* Bi-for-Ta substitution in amorphous TaB₂, mean over sites: RPBE on r2SCAN geometries (remark: not checked against measurements; a learned potential made the glass; only 1 site gave a value; sites were chosen for an easy hop of the host's atom) activation energy of the vacancy hop relative to that of Ta itself (difference in barriers minus vacancy binding) -1.12 eV